DFT results

| Formula | Space group | Case | Functional | Result | lab value |
|---|---|---|---|---|---|
| antifluorite K2PtCl6 | - | - | r²SCAN | shear modulus 9 GPa; Young's modulus 24 GPa | - |
| Ca-Pt-Sn compound Ca3Pt2Sn3 | P-62m | - | r²SCAN | density 7.36 g/cm³; cohesive energy 4.22 eV/atom; states at Fermi level 0.429 per eV per atom | - |
| tantalum iridium silicide TaIrSi | Pnma | - | GGA-PBE | bulk modulus 259 GPa | - |
| potassium iron oxide K2Fe6O9 | C2 | - | r²SCAN+U | computed least direct gap 1.66 eV | - |
| cesium indium iodide CsInI3 | Pm-3m | - | r²SCAN+rVV10 | density 4.74 g/cm³; energy above competing phases 25 meV/atom; cohesive energy 2.64 eV/atom; states at Fermi level 0.22 per eV per atom | - |
| K2CuP | P3121 | - | HSE06 | formation energy -0.29 eV/atom | - |
| LiNi2TeO6 | P1 | - | r²SCAN | net magnetic moment 0.00 μB/atom | - |
| rhenium boride Re4B | P63/mmc | spin polarization neglected | r²SCAN | volume 13.1 Å³/atom | - |
| BaZrB2S6 | R-3 | - | r²SCAN+rVV10 | volume 23.9 Å³/atom | - |
| BaSrEr2Se3S2 | Cmc21 | - | GGA-PBE | formation energy -2.04 eV/atom | - |
| B14Se5 | Cm | start: r²SCAN | GW (G₀W₀@r²SCAN) | computed band gap 3.33 eV | - |
| Cs4Na2Ir2O9 | Fmmm | - | r²SCAN | volume 20.2 Å³/atom | - |
| rubidium potassium oxide Rb2K4O3 | C2/m | - | HSE06 | volume 23.2 Å³/atom | - |
| Mn-Ni-Sn compound Mn4NiSn4 | P63/mmc | - | r²SCAN | formation energy -0.08 eV/atom | - |
| Y-Fe-Ni compound YFeNi | Imma | - | r²SCAN | volume 16.1 Å³/atom | - |
| Ba5Bi2O9Cl2 | R-3m | - | r²SCAN | volume 22.1 Å³/atom | - |
| Li2AlBS4 | P21 | - | GGA-PBE | net magnetic moment 0.00 μB/atom | - |
| rubidium lithium yttrium fluoride RbLi2YF6 | Pmma | - | r²SCAN | shear modulus 25 GPa; Young's modulus 63 GPa | - |
| Zn(OH)2 | Aea2 | - | r²SCAN+rVV10 | net magnetic moment 0.00 μB/atom | - |
| gold chloride AuCl | Cmcm | - | r²SCAN+rVV10 | density 8.12 g/cm³; cohesive energy 2.82 eV/atom | AuCl (I41/amd): density = 7.8 g/cm³ (293 K, pycnometry), cohesive energy = 526 kJ/mol, or 2.73 eV per atom (heats of formation) |
| Mn2As2O7 | C2/m | - | r²SCANh | band gap by r2SCANh 2.97 eV; excess of the least direct gap over the band gap by r2SCANh 0.00 eV | - |
| Na-Ir-In compound NaIrIn4 | Fmmm | spin polarization neglected | r²SCAN | density 7.89 g/cm³; cohesive energy 3.16 eV/atom; states at Fermi level 0.388 per eV per atom | - |
| BeGaAsTe | P-421m | - | HSE06 | computed band gap 1.97 eV | - |
| CoMnO3(OH) | Pm | - | r²SCAN | largest atomic moment 2.43 μB; magnetisation 0.00 T; lead of parallel spins over the best other order -32 meV per magnetic atom | - |